Simulation summary

Within r2SCAN, a neutral P vacancy (site 5 of 5) in Ga5AlP5As (P1) (24-atom cell) is found to have a mean outward shift of the defect site's first shell of neighbours of -0.099 Å and a largest shift of a host atom of 0.295 Å. Within PBEsol, a neutral Co monovacancy (next to 10 Co and 2 Ga) in cubic Co7Ga (Fm-3m) (32-atom simulation cell) is found to have a mean outward shift of the defect site's first shell of neighbours of -0.025 Å and a largest shift of a host atom of 0.088 Å. Within r2SCAN, a neutral Zn monovacancy in rhombohedral Cs2K2ZnSb2 (R-3m) (28-atom simulation cell) is found to have a mean outward shift of the defect site's first shell of neighbours of -0.963 Å and a largest shift of a host atom of 0.963 Å. Within r2SCAN+rVV10, a neutral Se monovacancy (site 3 of 4) in trigonal Ta2WSe4Te2 (P3m1) (36-atom simulation cell) is found to have a mean outward shift of the defect site's first shell of neighbours of 0.249 Å and a largest shift of a host atom of 0.587 Å. Neutral Mg on the Ca site (site 2 of 2) in rhombohedral Ca4MgSe5 (R-3m) (30-atom simulation cell) was studied in r2SCAN, where its mean outward shift of the defect site's first shell of neighbours equals -0.109 Å and its largest shift of a host atom equals 0.127 Å. Neutral Al on the Au site (5-fold site) in tetragonal La2IrAu3Al4 (P-4m2) (30-atom simulation cell) was studied in r2SCAN, where its mean outward shift of the defect site's first shell of neighbours equals 0.027 Å and its largest shift of a host atom equals 0.144 Å. Neutral Ga on the Al site (site 1 of 4) in rhombohedral InGa3Al4P8 (R3m) (48-atom simulation cell) was studied in r2SCAN, where its mean outward shift of the defect site's first shell of neighbours equals -0.001 Å and its largest shift of a host atom equals 0.003 Å. A neutral Pt monovacancy (next to 10 Pt and 2 Te) in tetragonal Pt8Te (I4/mmm) (27-atom simulation cell) was studied in r2SCAN, where its mean outward shift of the defect site's first shell of neighbours equals -0.077 Å and its largest shift of a host atom equals 0.264 Å. Within r2SCAN, neutral Co on the Nb site in tetragonal Nb4CoAs (P4/mcc) (24-atom simulation cell) is found to have a mean outward shift of the defect site's first shell of neighbours of -0.067 Å and a largest shift of a host atom of 0.152 Å. A neutral Fe-on-Ni antisite in Fe5Co2Ni (I4/mmm) (32-atom cell) was studied in PBEsol, where its mean outward shift of the defect site's first shell of neighbours equals -0.012 Å and its largest shift of a host atom equals 0.017 Å. A neutral Pt monovacancy (8-fold site) in monoclinic La2Pt6Pd2P (Cm) (33-atom simulation cell) was studied in r2SCAN, where its mean outward shift of the defect site's first shell of neighbours equals -0.048 Å and its largest shift of a host atom equals 0.094 Å. A neutral Ag monovacancy (site 3 of 3) in orthorhombic Ag2SnSe3 (Fdd2) (24-atom simulation cell) was studied in PBEsol, where its mean outward shift of the defect site's first shell of neighbours equals -0.229 Å and its largest shift of a host atom equals 0.391 Å. Within r2SCAN, a neutral Ni vacancy in Fe8Pt3Ni (Pmmm) (48-atom cell) is found to have a mean outward shift of the defect site's first shell of neighbours of -0.016 Å and a largest shift of a host atom of 0.092 Å. Within r2SCAN, a neutral Sc monovacancy (13-fold site) in orthorhombic Sc3PtC (Imma) (30-atom simulation cell) (remark: doubtful: a label or description may not fit the structure that was computed) is found to have a mean outward shift of the defect site's first shell of neighbours of 0.057 Å and a largest shift of a host atom of 0.622 Å. Within r2SCAN, a neutral Ba monovacancy in hexagonal BaLaTe2 (P63/mmc) (32-atom simulation cell) is found to have a mean outward shift of the defect site's first shell of neighbours of 0.021 Å and a largest shift of a host atom of 0.026 Å. A neutral K vacancy in KMgAuSe2 (P2/c) (30-atom cell) was studied in r2SCAN, where its mean outward shift of the defect site's first shell of neighbours equals -0.044 Å and its largest shift of a host atom equals 0.421 Å. Within r2SCAN, a neutral Si monovacancy in E-phase TiNiSi (24-atom simulation cell) is found to have a mean outward shift of the defect site's first shell of neighbours of -0.064 Å and a largest shift of a host atom of 0.162 Å. A neutral Pb monovacancy (site 3 of 4) in orthorhombic Pb4Sn3S7 (Imm2) (28-atom simulation cell) was studied in r2SCAN, where its mean outward shift of the defect site's first shell of neighbours equals 0.062 Å and its largest shift of a host atom equals 0.363 Å. A neutral Cu vacancy (site 2 of 3) in Pt2NiCu5 (Pbam) (32-atom cell) was studied in r2SCAN, where its mean outward shift of the defect site's first shell of neighbours equals -0.025 Å and its largest shift of a host atom equals 0.080 Å. A neutral Te monovacancy in cubic LiCu3TiTe4 (P-43m) (36-atom simulation cell) was studied in r2SCAN, where its mean outward shift of the defect site's first shell of neighbours equals -0.296 Å and its largest shift of a host atom equals 1.881 Å. Neutral Bi on the Sc site in monoclinic ScBi3S6 (P21/m) (40-atom simulation cell) was studied in r2SCAN, where its mean outward shift of the defect site's first shell of neighbours equals 0.138 Å and its largest shift of a host atom equals 0.174 Å. Within r2SCAN, a neutral P vacancy (next to 3 Al and 3 In) in In3AlP4 (R-3m) (32-atom cell) is found to have a mean outward shift of the defect site's first shell of neighbours of 0.180 Å and a largest shift of a host atom of 0.246 Å. Within r2SCAN, a neutral N monovacancy (next to 4 Al and 2 Sc) in orthorhombic Sc2InAl2N5 (Imm2) (50-atom simulation cell) is found to have a mean outward shift of the defect site's first shell of neighbours of 0.081 Å and a largest shift of a host atom of 0.115 Å. A neutral Se-on-S antisite (site 1 of 3) in Pb6S5Se (Pmmm) (24-atom cell) was studied in r2SCAN, where its mean outward shift of the defect site's first shell of neighbours equals 0.050 Å and its largest shift of a host atom equals 0.051 Å.